First-principles data

an isolated pair of neutral Al and Hf atoms, lowest electronic state found, spin-unrestricted by scalar-relativistic LDA (remark: unlike r2SCAN's) → net number of unpaired spins at a separation of 0.6 Å 1, net number of unpaired spins at a separation of 1.1 Å 1, net number of unpaired spins at a separation of 2.2 Å 1
single gas-phase pair of neutral Cu and Sn atoms, lowest state identified, spin-unrestricted SCF by scalar-relativistic Hartree-Fock (remark: unlike r2SCAN's) → net number of unpaired spins at a separation of 1 Å 3, net number of unpaired spins at a separation of 1.6 Å 3, net number of unpaired spins at a separation of 1.8 Å 3, net number of unpaired spins at a separation of 2 Å 3, net number of unpaired spins at a separation of 2.2 Å 3
an isolated pair of neutral S and Lu atoms, lowest electronic state found, spin-unrestricted by scalar-relativistic r2SCAN → net number of unpaired spins at a separation of 0.25 Å 3, net number of unpaired spins at a separation of 0.3 Å 1, net number of unpaired spins at a separation of 0.35 Å 1, net number of unpaired spins at a separation of 0.4 Å 1, net number of unpaired spins at a separation of 0.45 Å 1, net number of unpaired spins at a separation of 0.5 Å 1
single gas-phase pair of neutral Na and Rb atoms, lowest state identified, spin-unrestricted SCF by scalar-relativistic r2SCAN (remark: spin-contaminated, so the true ground state's may differ) → net number of unpaired spins at a separation of 0.3 Å 0.00, net number of unpaired spins at a separation of 0.35 Å 0.00, net number of unpaired spins at a separation of 0.4 Å 0.00, net number of unpaired spins at a separation of 0.45 Å 0.00, net number of unpaired spins at a separation of 0.5 Å 0.00, net number of unpaired spins at a separation of 0.6 Å 0.00
single gas-phase pair of neutral Sn and Pt atoms, lowest state identified, spin-unrestricted SCF by scalar-relativistic r2SCAN → net number of unpaired spins at a separation of 0.4 Å 0.00, net number of unpaired spins at a separation of 0.45 Å 0.00, net number of unpaired spins at a separation of 0.5 Å 2, net number of unpaired spins at a separation of 0.7 Å 2, net number of unpaired spins at a separation of 0.8 Å 2, net number of unpaired spins at a separation of 0.9 Å 2
single gas-phase pair of neutral Li and Nb atoms, lowest state identified, spin-unrestricted SCF by scalar-relativistic MP2 (remark: unlike r2SCAN's) → net number of unpaired spins at a separation of 0.2 Å 2, net number of unpaired spins at a separation of 0.25 Å 2, net number of unpaired spins at a separation of 0.45 Å 0.00, net number of unpaired spins at a separation of 0.5 Å 0.00, net number of unpaired spins at a separation of 1.3 Å 0.00, net number of unpaired spins at a separation of 1.4 Å 0.00
single gas-phase pair of neutral Kr and Sr atoms, lowest state identified, spin-unrestricted SCF by scalar-relativistic r2SCAN → net number of unpaired spins at a separation of 2.2 Å 0.00, net number of unpaired spins at a separation of 2.4 Å 0.00, net number of unpaired spins at a separation of 2.6 Å 0.00, net number of unpaired spins at a separation of 2.8 Å 0.00, net number of unpaired spins at a separation of 3 Å 0.00, net number of unpaired spins at a separation of 3.25 Å 0.00
single gas-phase pair of neutral Xe and Tl atoms, lowest state identified, spin-unrestricted SCF by scalar-relativistic Hartree-Fock (remark: unlike r2SCAN's) → net number of unpaired spins at a separation of 0.45 Å 3, net number of unpaired spins at a separation of 0.7 Å 5
single gas-phase pair of neutral C and La atoms, lowest state identified, spin-unrestricted SCF by scalar-relativistic ωB97M-V (remark: unlike r2SCAN's) → net number of unpaired spins at a separation of 0.25 Å 1
single gas-phase pair of neutral S and Sr atoms, lowest state identified, spin-unrestricted SCF by scalar-relativistic r2SCAN → net number of unpaired spins at a separation of 1.1 Å 2, net number of unpaired spins at a separation of 1.2 Å 2, net number of unpaired spins at a separation of 1.3 Å 0.00, net number of unpaired spins at a separation of 1.4 Å 2, net number of unpaired spins at a separation of 1.5 Å 2, net number of unpaired spins at a separation of 1.6 Å 0.00
single gas-phase pair of neutral Fe and Rh atoms, lowest state identified, spin-unrestricted SCF by scalar-relativistic PBE0 (remark: unlike r2SCAN's) → net number of unpaired spins at a separation of 0.9 Å 1, net number of unpaired spins at a separation of 1.4 Å 1
single gas-phase pair of neutral Tc and Pt atoms, lowest state identified, spin-unrestricted SCF by scalar-relativistic r2SCAN → net number of unpaired spins at a separation of 1.5 Å 1, net number of unpaired spins at a separation of 1.6 Å 1, net number of unpaired spins at a separation of 1.8 Å 5, net number of unpaired spins at a separation of 2 Å 5, net number of unpaired spins at a separation of 2.2 Å 5
single gas-phase pair of neutral Cl and Au atoms, lowest state identified, spin-unrestricted SCF by scalar-relativistic Hartree-Fock (remark: unlike r2SCAN's) → net number of unpaired spins at a separation of 0.7 Å 2
single gas-phase pair of neutral Y and Hg atoms, lowest state identified, spin-unrestricted SCF by scalar-relativistic ωB97M-V (remark: unlike r2SCAN's) → net number of unpaired spins at a separation of 0.6 Å 3, net number of unpaired spins at a separation of 0.7 Å 1, net number of unpaired spins at a separation of 2.2 Å 1, net number of unpaired spins at a separation of 2.4 Å 1
single gas-phase pair of neutral Ag and Lu atoms, lowest state identified, spin-unrestricted SCF by scalar-relativistic CCSD(T) (remark: unlike r2SCAN's) → net number of unpaired spins at a separation of 1.6 Å 0.00
single gas-phase pair of neutral Si and Mn atoms, lowest state identified, spin-unrestricted SCF by scalar-relativistic PBE0 (remark: unlike r2SCAN's) → net number of unpaired spins at a separation of 1.2 Å 3
an isolated pair of neutral P and Cs atoms, lowest electronic state found, spin-unrestricted by scalar-relativistic Hartree-Fock (remark: unlike r2SCAN's) → net number of unpaired spins at a separation of 0.6 Å 4
single gas-phase pair of neutral V and Ni atoms, lowest state identified, spin-unrestricted SCF by scalar-relativistic r2SCAN (remark: spin-contaminated, so the true ground state's may differ) → net number of unpaired spins at a separation of 0.25 Å 1, net number of unpaired spins at a separation of 0.3 Å 1, net number of unpaired spins at a separation of 1.8 Å 3, net number of unpaired spins at a separation of 2 Å 3
single gas-phase pair of neutral V and Lu atoms, lowest state identified, spin-unrestricted SCF by scalar-relativistic Hartree-Fock (remark: unlike r2SCAN's) → net number of unpaired spins at a separation of 2 Å 6
single gas-phase pair of neutral Fe and Br atoms, lowest state identified, spin-unrestricted SCF by scalar-relativistic MP2 (remark: unlike r2SCAN's) → net number of unpaired spins at a separation of 0.4 Å 1, net number of unpaired spins at a separation of 1 Å 1, net number of unpaired spins at a separation of 1.2 Å 1
an isolated pair of neutral Ca and Sn atoms, lowest electronic state found, spin-unrestricted by scalar-relativistic LDA (remark: unlike r2SCAN's) → net number of unpaired spins at a separation of 0.6 Å 2, net number of unpaired spins at a separation of 2 Å 0.00
single gas-phase pair of neutral H and Hf atoms, lowest state identified, spin-unrestricted SCF by scalar-relativistic r2SCAN (remark: spin-contaminated, so the true ground state's may differ) → net number of unpaired spins at a separation of 1.2 Å 1, net number of unpaired spins at a separation of 1.3 Å 1, net number of unpaired spins at a separation of 1.4 Å 1
an isolated pair of neutral Ir and Hg atoms, lowest electronic state found, spin-unrestricted by scalar-relativistic LDA (remark: unlike r2SCAN's) → net number of unpaired spins at a separation of 2.2 Å 1
single gas-phase pair of neutral Sc and Te atoms, lowest state identified, spin-unrestricted SCF by scalar-relativistic ωB97M-V (remark: unlike r2SCAN's) → net number of unpaired spins at a separation of 1.1 Å 1, net number of unpaired spins at a separation of 1.5 Å 1
single gas-phase pair of neutral Ti and Sb atoms, lowest state identified, spin-unrestricted SCF by scalar-relativistic r2SCAN (remark: spin-contaminated, so the true ground state's may differ) → net number of unpaired spins at a separation of 0.3 Å 1, net number of unpaired spins at a separation of 2.2 Å 1, net number of unpaired spins at a separation of 2.4 Å 1
an isolated pair of neutral B and Os atoms, lowest electronic state found, spin-unrestricted by scalar-relativistic Hartree-Fock (remark: unlike r2SCAN's) → net number of unpaired spins at a separation of 1.2 Å 3, net number of unpaired spins at a separation of 1.3 Å 3, net number of unpaired spins at a separation of 1.4 Å 3
single gas-phase pair of neutral Ge and Tl atoms, lowest state identified, spin-unrestricted SCF by scalar-relativistic CCSD(T) (remark: unlike r2SCAN's) → net number of unpaired spins at a separation of 2 Å 1
single gas-phase pair of neutral Ne and Tl atoms, lowest state identified, spin-unrestricted SCF by scalar-relativistic ωB97M-V (remark: unlike r2SCAN's) → net number of unpaired spins at a separation of 0.9 Å 1, net number of unpaired spins at a separation of 1.1 Å 1
single gas-phase pair of neutral Ni and Ru atoms, lowest state identified, spin-unrestricted SCF by scalar-relativistic Hartree-Fock (remark: unlike r2SCAN's) → net number of unpaired spins at a separation of 1.5 Å 4, net number of unpaired spins at a separation of 1.8 Å 6, net number of unpaired spins at a separation of 2 Å 6
single gas-phase pair of neutral O and Ba atoms, lowest state identified, spin-unrestricted SCF by scalar-relativistic LDA (remark: unlike r2SCAN's) → net number of unpaired spins at a separation of 0.25 Å 2, net number of unpaired spins at a separation of 0.5 Å 0.00
an isolated pair of neutral Kr and Bi atoms, lowest electronic state found, spin-unrestricted by scalar-relativistic PBE0 (remark: unlike r2SCAN's) → net number of unpaired spins at a separation of 0.6 Å 3, net number of unpaired spins at a separation of 2.6 Å 1
an isolated pair of neutral Pd and Sb atoms, lowest electronic state found, spin-unrestricted by scalar-relativistic PBE0 (remark: unlike r2SCAN's) → net number of unpaired spins at a separation of 0.5 Å 3, net number of unpaired spins at a separation of 1.2 Å 1